Calculations on Mo–CH3C(O)CHC(CH2)O bond cleavage in adsorbed Mo(CH3C(O)CHC(CH2)O) on Mo(111), with both fragments staying adsorbed with rev-vdW-DF2 (remark: the barrier may be far too high, as the path may not begin at the reactant's lowest pose) yield a Mo–C distance in the transition state, breaking bond of 2.78 angstrom, a ν_imag of the transition state (magnitude, slab frozen) of 52 cm⁻¹, a q_ads(TS), net Bader charge of -1.79 e and a zero-point energy correction to the forward activation energy of -0.01 eV.